Computed values

We ran optB88-vdW//r2SCAN+rVV10 on tricarbonyl(cycloheptatriene)molybdenum adsorbed on a full inhibitor layer of acetic acid (bound by AcOH → C2H3O2* + ½ H2; 7.4 per nm²), less one molecule per cell, on clean (110) facet of W (1.48 nm² surface unit cell) (remark: not checked against measurements) and found that its non-dissociative adsorption energy (negative if bound) is -0.65 eV.
When a surface O atom (bonded to Si, and to La of the adsorbate; level with the adsorbate-free surface's top heavy atom) beside the adsorbed product of the step La-O-H* + HfCl4 → La-O-HfCl3* + HCl (earlier: LaCp3 binds at O-H and loses Cp as CpH, then H2O replaces the grafted group's Cp with OH, releasing CpH (twice)) on SiO2(101) (α-cristobalite, single SiOH: 4.9 nm⁻²) (coverage = 0.61/nm2) is calculated with r2SCAN on r2SCAN+rVV10 geometries (remark: the product may have lower forms), the ground-state QTAIM charge of O is -1.52 e and the final-state partial charge on O from Bader analysis, including the charge of the core hole is -0.85 e.
We ran r2SCAN+rVV10 on rescaled rev-vdW-DF2 geometries on substitutional Cu on the Ta site 3.3 Å below the N-terminated ε-TaN(10-11) surface (remark: the same calculation in rev-vdW-DF2 missed its lab check on pure metals) and found that its reaction energy ΔE for host + Cu(s) → Cu-substituted host + Ta(s) is 3.93 eV.
When Sc in place of one Si atom 0.6 Å below the Si-terminated C54-TiSi2(111) surface (axes a < b < c) is calculated with rev-vdW-DF2 (remark: the clean surface is partly reconstructed; metastable, as a structure with a displaced host atom lies over 1 eV lower), the height h of Sc above the top atoms of the bare surface is 0.01 Å, the Sc off-centering distance is 0.63 Å, the Sc–Ti NN distance is 2.66 Å, the Sc–Si NN distance is 2.69 Å, the net charge on scandium (Bader partitioning) is 1.07 e and the max. host atom displacement is 0.38 Å.
When the gas-phase dissociative electron attachment e⁻ + SnH(OH)3 → Sn(OH)3⁻ + H is calculated with B2GP-PLYP-D3(BJ)//ωB97X-D3(BJ) (remark: not checked against measurements), the 0 K thermochemical threshold energy is -0.06 eV.
We ran HSE06 hybrid DFT on a nitrogen monovacancy in wurtzite AlN (P63mc, No. 186) (charge -2, spin 1/2, about Cs symmetry, nucleus: Al with 3 N at 1.93 to 1.96 Å, 2.74 Å from the atom with the most spin) and found that its ²⁷Al CQ is -9.30 MHz, its quadrupole asymmetry parameter is 0.26, its integrated spin magnetization in the atom's Voronoi volume is 0.071 electrons, its site-projected net spin of s character (PAW sphere) is 0.004 electrons, its p contribution to the site's PAW-sphere spin magnetisation is 0.008 electrons and its d-orbital spin population in the atom's PAW sphere is 0.004 electrons.
When gallium at the hafnium position in HfZrO4 (Pc, No. 7) (spin-polarized, total moment 1 μB at charge state -2 and 0 μB at charge state -3) is calculated with HSE06 hybrid DFT (remark: one charge is never the lowest (negative U); the same atoms are lower as another defect; such barriers missed their lab check, and real ones can be far lower), the ΔEb for electron capture, q = -2 (classical, from potential energy curves along the configuration coordinate) is 0.12 eV and the electron capture barrier from Marcus theory (initial charge state -2) is 0.12 eV.
When interstitial H in diamond cubic Si (Fd-3m) (charge -1) is calculated with r2SCAN meta-GGA (remark: such values missed their lab check; one k-point can split like atoms by about 0.3 eV; the frozen core may make Si's shifts 10 to 20% too large), the initial-state shift in Si 2p core-electron binding energy (ΔCEBE) from its perfect-crystal value, for a single atom 1.7 Å from the defect center is -0.45 eV, the initial-state Si 2p core-level binding-energy shift relative to the perfect crystal, averaged over 3 atoms 2.5 Å from the defect center is -0.34 eV, the initial-state Si 2p core-level binding-energy shift relative to the perfect crystal, averaged over 3 atoms 2.6 Å from the defect center is -0.48 eV, the initial-state Si 2p core-level binding-energy shift relative to the perfect crystal, averaged over 3 atoms 2.9 Å from the defect center is -0.27 eV, the initial-state shift in Si 2p core-electron binding energy (ΔCEBE) from its perfect-crystal value, for a single atom 4.2 Å from the defect center is -0.59 eV and the initial-state Si 2p core-level binding-energy shift relative to the perfect crystal, averaged over 4 atoms 4.4 Å from the defect center is -0.27 eV.
When nitrogen at the oxygen position adjacent to nitrogen at the oxygen position in m-HfO2 (q = +1, S = 1/2, 3-fold and 3-fold coordinated O sites with mean Hf–O distances of 2.08 and 2.08 Å, approximate C1 symmetry) is calculated with HSE06 hybrid DFT, the sum of Hf atomic spin populations is 0.07 electrons, the sum of N atomic spin populations is 0.85 electrons and the sum of O atomic spin populations is 0.08 electrons.
We ran r2SCAN meta-GGA on an In atom (bonded to 5 O; 3.78 Å from the defect) at an O vacancy holding one H (charge +1; as H on metal; the missing O was bonded to 4 In and 1 Zn; nearest metals Zn at 1.9 Å, In at 2.4 Å, In at 2.6 Å, In at 2.8 Å and In at 2.8 Å) in amorphous In-Zn oxide (In:Zn = 5:1) (remark: not checked against measurements; a learned potential made the glass; without the cell's charged background, about 0.2 eV higher per unit of positive charge; with the core hole its sign may differ) and found that its ΔEB(In 1s, initial state) with respect to the pristine-film In average is 0.02 eV and its change in the atom's initial-state In 1s binding energy on introducing the defect is 0.24 eV.
We ran r2SCAN + transition-state theory with a kT/h prefactor on a Si dangling bond back-bonded to three Si atoms near the Al2O3/Si(001) interface (0.5 Å into the Si from interface 2, the lower (001) face of Si against Al2O3, total charge +1, reaction: Si-H + H in a bond of the channel → bare Si + H2) (remark: one path at one site in one model; the same calculation in HSE06 missed its lab check) and found that its order of magnitude, log10(k/s⁻¹), of the forward rate with zero-point vibrational energy correction at 125 °C is 3.3, its order of magnitude, log10(k/s⁻¹), of the forward rate with zero-point vibrational energy correction at 400 °C is 7.5, its log10 of the backward rate constant in s⁻¹, including ZPE correction, at 125 °C is 6.5 and its log10 of the backward rate constant in s⁻¹, including ZPE correction, at 400 °C is 9.4.
We ran transition-state theory on optB88-vdW//r2SCAN+rVV10 on the reaction RuCp2 → C10H9Ru* + H* (by C-H scission; RuCp2 = bis(cyclopentadienyl)ruthenium) on TiN(111) with a full monolayer of O at the next-layer N lattice sites and 1/3 ML H bonded to O (0.93 nm² supercell, gas pressure 10 Pa) (remark: r2SCAN+rVV10 missed its lab check on sticking probabilities; a structure isn't fully relaxed; with estimated vibrations) and found that its log10[k(250 °C)/s⁻¹] for the adsorbed precursor state reacting is -19.6.
We ran HSE06-D3(BJ)//r2SCAN+rVV10 on the reaction MoO2(acac)2 → MoO2(acac)* + acac* (MoO2(acac)2 = bis(acetylacetonato)dioxomolybdenum) on native oxide of tungsten, modeled as amorphous WO3 with 4.1 OH per nm² (1.46 nm² surface unit cell) (remark: not checked against measurements; one patch of a glass that a learned potential made) and found that its reaction energy to the adsorbed products, relative to the separated reactants is -1.81 eV.
We ran r2SCAN meta-GGA on the 99 O atoms in a-InGaZnO (In:Ga:Zn = 1:2:1) (quenched structure 1, no defects) (remark: not checked against measurements; a learned potential made the glass) and found that its average initial-state O 1s binding energy shift of the 7 atoms coordinated by 1 In, 1 Ga and 2 Zn relative to the overall O average is 0.30 eV.
When an O atom (bonded to 2 In and 2 Zn; 3.85 Å from the defect) at an O vacancy holding two H (charge 0; as two H on metals; the missing O was bonded to 1 In and 3 Zn; nearest metals Zn at 1.8 Å, In at 2.1 Å, Zn at 2.1 Å, Zn at 2.6 Å and Zn at 3.5 Å) in a-InGaZnO (In:Ga:Zn = 1:1:2) is calculated with r2SCAN meta-GGA (remark: such values missed their lab check; a learned potential made the glass), the ¹⁷O quadrupolar coupling constant C_Q is -2.11 MHz and the η (EFG) is 0.65.
When P21/c monoclinic HfO2 with 6.25% Y and 6.25% Sc cation-site substitution and 3.12% compensating O-site vacancies (unstressed, disorder represented by a single Hf28Y2Sc2O62 quasirandom cell) is calculated with HSE06 hybrid DFT (remark: not checked against measurements), the average high-frequency dielectric constant ε∞ is 4.16.